According to DFT-HSE06, the point defect Y_W in omega-tungsten diboride (doped with 25% yttrium) has a near-Fermi-level density of states (DOS, window half-width ≈ 0.4 eV) of 0.213 states/eV per atom.